DFT results

With r²SCAN, we obtain for Sb2GeO5 [Cmc2_1, #36] a volume per atom of 14.4 Å³/atom.

With TASK, we obtain for CsTaAs2 [I-42d, #122] a CBM effective mass of 0.32 m0.

With r²SCAN, we obtain for Mg4O3F2 [C2/m, #12] a reciprocal of the direction-averaged inverse hole effective mass of 2.578 m0.

With HISS+SOC, we obtain for W3Al2 [P4/mbm, #127] a calculated E_g of 0.00 eV.

With rVV10, we obtain for Sb4Se3 [R-3m, #166] a C33 of 40.57 GPa, a C44 of 25.52 GPa and a Poisson's ratio (Voigt–Reuss–Hill average) of 0.266.

With optB88-vdW, we obtain for RbTaSI4 [C2, #5] a formation energy per atom of -1.33 eV/atom.

Calculations on K2PdO2 [Immm, #71] with B3PW91 yield a calculated E_g of 3.54 eV.

Calculations on NbGa [Cmcm, #63] (-1.5% equibiaxial strain in (010)) with SevenNet-0 (machine-learned potential) yield an E(ε) − E(0) of 5.524 meV/atom and a mean in-plane stress (negative in compression) of -3.569 GPa.

With PET-OMat-S (machine-learned potential), we obtain for BaBi2S4 [Cmcm, #63] (remark: without LO-TO splitting) a highest phonon wavenumber at q = 0 (without LO–TO splitting) of 276 cm-1.

Calculations on YZnSi [I4_1md, #109] (in the unit cell of LaZnSi) with HISS yield a N(E) within ~0.2 eV of E_F of 0.335 states/eV per atom.

Calculations on Na2Ca2SbBi [P4mm] with PBEsol yield a formation energy per atom of -0.63 eV/atom.

With vdW-DF3-opt1, we obtain for NaBiHf2O6 [Imm2, #44] (+2% axial strain in the [001] direction) a volume per atom of 13.2 Å³/atom.

With HSE06, we obtain for ScPtPd2 [P4/mmm, #123] (P = 5 GPa) (remark: without LO-TO splitting) a highest phonon wavenumber at q = 0 (without LO–TO splitting) of 222 cm-1.

With PBEsol, we obtain for Ti2ZrMoN4 [P-6m2, #187] a volume per atom of 10.2 Å³/atom.

Calculations on SrMgAg2Al2 [C2/m, #12] with SOGGA yield a N(E) within ~0.4 eV of E_F of 0.412 states/eV per atom.

With HSE06, we obtain for K3InBr4 [I4/mmm, #139] (+1.2% equibiaxial strain in (001)) a calculated minimum direct energy gap of 3.192 eV.